Computed values

formula & system & functional & remark & result \\
\hline
pristine NiSi(010) in the Pnma setting with b as the smallest lattice parameter & C atom (bonded to 3 H and C; one of 4 alike) of intact adsorbed Hf(NEtMe)4, 0.44 nm⁻² coverage & r2SCAN on r2SCAN+rVV10 geometries & the thin slab distorts; the surface is metastable, as it has a lower form; a charge-transfer final state, so the main line may lie higher & Bader charge of C with the core hole (hole charge included) -1.14 e; change in adsorbate Bader electron population from the ground state to the core-hole state (overestimates electron transfer) 0.62 \\
bare 4H-SiC(11-20) & C atom (in CH3; bonded to 3 H, and to Si of the surface) of reacted SiMe3(NMe2) (split into C4H12NSi (on C and Si) and CH3 (on Si)), coverage 0.93 per nm² & r2SCAN on r2SCAN+rVV10 geometries & other products may be lower & ground-state Bader charge of C -0.66 e; Bader charge of C with the core hole (hole charge included) -1.43 e; change in adsorbate Bader electron population from the ground state to the core-hole state (overestimates electron transfer) 0.24 \\
pristine copper (100) substrate & C atom (in C5MoO5; bonded to O and Mo) of reacted Mo(CO)6 (split into C5MoO5 (on Cu) and CO (on Cu)), 0.99 nm⁻² coverage & r2SCAN on r2SCAN+rVV10 geometries & other products may be lower & ground-state Bader charge of C 0.93 e \\
α-cristobalite SiO2(101) with 4.9 single silanols per nm² & C atom (bonded to 2 H, C and Al; C-C 1.54 Å, C-Al 1.95 Å) of intact adsorbed AlEt2Cl, coverage 0.61 per nm² & r2SCAN on r2SCAN+rVV10 geometries & - & ground-state Bader charge of C -0.68 e; Bader charge of C with the core hole (hole charge included) -1.34 e; change in adsorbate Bader electron population from the ground state to the core-hole state (overestimates electron transfer) 0.06 \\
h-BN & aluminum–carbon defect pair (Al(B)–C(B)), at the measured lattice, charge -1, atom: C with 3 N at 1.31 to 1.41 Å, part of the defect & r²SCAN & - & ground-state Bader charge of C 1.61 e \\
hydroxylated monoclinic HfO₂(1̄11) surface (2.3 terminal OH/nm², 2.3 bridging OH/nm²) & C atom (in C11H19O2; bonded to 3 H and C; one of 6 alike) of reacted 2,2,6,6-tetramethyl-3,5-heptanedione (enol) (split into C11H19O2 (on Hf) and H (on O)), 0.57 nm⁻² coverage & r2SCAN on r2SCAN+rVV10 geometries & other products may be lower & ground-state Bader charge of C -0.06 e; Bader charge of C with the core hole (hole charge included) -1.11 e; change in adsorbate Bader electron population from the ground state to the core-hole state (overestimates electron transfer) 0.10; range of initial-state C 1s core-level shifts among like atoms (max − min) 0.24 eV \\
pristine ruthenium (0001) substrate & C atom (bonded to 3 H and Hf, and to 3 Ru of the surface) of intact adsorbed HfCp2Me2, 0.99 nm⁻² coverage & r2SCAN on r2SCAN+rVV10 geometries & partly dissociated, with a bond stretched by over 18% & ground-state Bader charge of C -0.43 e; Bader charge of C with the core hole (hole charge included) -1.13 e; change in adsorbate Bader electron population from the ground state to the core-hole state (overestimates electron transfer) 0.82 \\
hydroxylated monoclinic ZrO₂(1̄11) surface (4.5 bridging OH/nm²) & C atom (in C7H10NZr; bonded to 2 H, N and Zr) of the adsorbed product of the step O-Zr(C5H5)(NMe2)2* → O-Zr(C5H5)(NMeCH2)* + HNMe2 (earlier: ZrCp(NMe2)3 binds at O-H and loses NMe2 as HNMe2), 0.75 nm⁻² coverage & r2SCAN on r2SCAN+rVV10 geometries & the product may have lower forms & ground-state Bader charge of C -0.03 e; Bader charge of C with the core hole (hole charge included) -0.85 e; change in adsorbate Bader electron population from the ground state to the core-hole state (overestimates electron transfer) 0.22 \\
Si0.5Ge0.5(100)-(2×1), with one Cl on each dimer atom & C atom (bonded to 3 H and N; C-N 1.49 Å; one of 2 alike) of intact adsorbed Hf(NMe2)4, coverage 0.82 per nm² & r2SCAN on r2SCAN+rVV10 geometries & one random arrangement of the alloy; at best metastable, as a reacted form is lower & ground-state Bader charge of C 0.29 e; Bader charge of C with the core hole (hole charge included) -0.82 e; change in adsorbate Bader electron population from the ground state to the core-hole state (overestimates electron transfer) 0.17; range of initial-state C 1s core-level shifts among like atoms (max − min) 0.18 eV \\
hydroxylated anatase TiO₂(001) surface (4.7 terminal OH/nm²) & C atom (bonded to 2 H, C and Si) of intact adsorbed Si(nPr)Cl3, 0.78 nm⁻² coverage & r2SCAN on r2SCAN+rVV10 geometries & the real surface's full reconstruction is left out & ground-state Bader charge of C -0.71 e; Bader charge of C with the core hole (hole charge included) -1.38 e; change in adsorbate Bader electron population from the ground state to the core-hole state (overestimates electron transfer) 0.15 \\
hydroxylated α-Al2O3(0001), with 5.1 terminal OH and 5.1 bridging OH per nm² & C atom (bonded to O and 2 C; one of 2 alike) of intact adsorbed acetylacetone (enol), coverage 0.73 per nm² & r2SCAN on r2SCAN+rVV10 geometries & a bond of the surface opens; less sure, as electrons probably drifted into a level that the hole pulls down & Bader charge of C with the core hole (hole charge included) -0.43 e; change in adsorbate Bader electron population from the ground state to the core-hole state (overestimates electron transfer) 0.18 \\
bare Ta(110) & C atom (in C2H5; bonded to 3 H and C, and to Ta of the surface) of reacted ZnEt2 (split into C2H5Zn (on Ta) and C2H5 (on Ta)), coverage 0.81 per nm² & r2SCAN on r2SCAN+rVV10 geometries & other products may be lower & ground-state Bader charge of C -0.09 e; Bader charge of C with the core hole (hole charge included) -1.13 e; change in adsorbate Bader electron population from the ground state to the core-hole state (overestimates electron transfer) 0.58 \\
GaN(10-10), with one F on each top Ga and one H on each top N & C atom (in C8H25HfN4; bonded to 3 H and N; one of 8 alike) of reacted Hf(NMe2)4 (turned into C8H25HfN4 (with H from the slab, on F)), coverage 1.01 per nm² & r2SCAN on r2SCAN+rVV10 geometries & other products may be lower & ground-state Bader charge of C 0.35 e; Bader charge of C with the core hole (hole charge included) -0.75 e; change in adsorbate Bader electron population from the ground state to the core-hole state (overestimates electron transfer) 0.09; range of initial-state C 1s core-level shifts among like atoms (max − min) 0.76 eV \\
β-Si₃N₄ (0001) surface without adsorbates & C atom (bonded to N and 3 C; C-N 1.51 Å, C-C 1.52 to 1.53 Å) of intact adsorbed SiH2(NHtBu)2, 0.67 nm⁻² coverage & r2SCAN on r2SCAN+rVV10 geometries & the surface is metastable, as it has a lower form; partly dissociated, with a bond stretched by over 18%; at best metastable, as a reacted form is lower & ground-state Bader charge of C 0.37 e; Bader charge of C with the core hole (hole charge included) -0.69 e; change in adsorbate Bader electron population from the ground state to the core-hole state (overestimates electron transfer) 0.16 \\
Mo(110)-(2×1) with 0.5 ML of O in threefold hollow sites & C atom (in C8H21N2Si; bonded to 2 H, N and C; one of 4 alike) of reacted SiH2(NEt2)2 (split into C8H21N2Si (on O) and H (on Mo)), 0.55 nm⁻² coverage & r2SCAN on r2SCAN+rVV10 geometries & other products may be lower & ground-state Bader charge of C 0.37 e; Bader charge of C with the core hole (hole charge included) -0.73 e; change in adsorbate Bader electron population from the ground state to the core-hole state (overestimates electron transfer) 0.23; range of initial-state C 1s core-level shifts among like atoms (max − min) 0.35 eV \\
bare Co(0001) & C atom (bonded to H, 2 C and Mo; C-C 1.45 to 1.46 Å, C-Mo 2.23 Å) of intact adsorbed Mo(C6H6)2, coverage 1.19 per nm² & r2SCAN on r2SCAN+rVV10 geometries & partly dissociated, with a bond stretched by over 18% & ground-state Bader charge of C -0.17 e; Bader charge of C with the core hole (hole charge included) -1.23 e; change in adsorbate Bader electron population from the ground state to the core-hole state (overestimates electron transfer) 0.95 \\
bare TiN (100) substrate & C atom (in C4H10Ga; bonded to 3 H and C; one of 2 alike) of the adsorbed product of the step GaEt3 → GaEt2* + Et*, 0.86 nm⁻² coverage & r2SCAN on r2SCAN+rVV10 geometries & the product may have lower forms; the hole is probably overscreened in this small cell; a charge-transfer final state, so the main line may lie higher & Bader charge of C with the core hole (hole charge included) -1.08 e; change in adsorbate Bader electron population from the ground state to the core-hole state (overestimates electron transfer) 0.67 \\
H–Ge(100)(2×1) with one Ge–H bond per dimer atom & C atom (in C6H14N; bonded to H, N and 2 C; one of 2 alike) of the adsorbed product of the step Ge-H* + SiH3(NiPr2) → Ge-NiPr2* + SiH4, 0.78 nm⁻² coverage & r2SCAN on r2SCAN+rVV10 geometries & the product may have lower forms & ground-state Bader charge of C 0.47 e; Bader charge of C with the core hole (hole charge included) -0.69 e; change in adsorbate Bader electron population from the ground state to the core-hole state (overestimates electron transfer) 0.22; range of initial-state C 1s core-level shifts among like atoms (max − min) 0.08 eV \\
bare AlN (101̄0) substrate & C atom (in C12H10Co2O6; bonded to H, 2 C and 2 Co) of reacted dicobalt hexacarbonyl tert-butylacetylene (rearranged), 0.59 nm⁻² coverage & r2SCAN on r2SCAN+rVV10 geometries & other products may be lower; less sure, as electrons probably drifted into a level that the hole pulls down & Bader charge of C with the core hole (hole charge included) -1.18 e; change in adsorbate Bader electron population from the ground state to the core-hole state (overestimates electron transfer) 0.30 \\
hydroxylated (0001) surface of hexagonal La₂O₃ with 10.0 OH groups per nm² & C atom (in C12H29N3Ta; bonded to N and 3 C) of the adsorbed product of the step O-H* + Ta(NtBu)(NEt2)3 → O-Ta(NtBu)(NEt2)2* + HNEt2, 0.83 nm⁻² coverage & r2SCAN on r2SCAN+rVV10 geometries & one of several forms of this termination; the surface is metastable, as it has a lower form; the product may have lower forms & ground-state Bader charge of C 0.52 e \\
amorphous Ta2O5 with 4.7 OH per nm² & C atom (in C8H19N2Ta; bonded to 3 H and C; one of 5 alike) of the adsorbed product of the step O-H* + O-Ta(NtBu)(NEt2)2* → (O)2Ta(NtBu)(NEt2)* + HNEt2 (earlier: Ta(NtBu)(NEt2)3 binds at O-H and loses NEt2 as HNEt2), coverage 0.79 per nm² & r2SCAN on r2SCAN+rVV10 geometries & one small patch, and a learned potential made the glass; the surface is metastable, as it has a lower form; the product may have lower forms & ground-state Bader charge of C 0.05 e; Bader charge of C with the core hole (hole charge included) -1.09 e; change in adsorbate Bader electron population from the ground state to the core-hole state (overestimates electron transfer) 0.11; range of initial-state C 1s core-level shifts among like atoms (max − min) 0.29 eV \\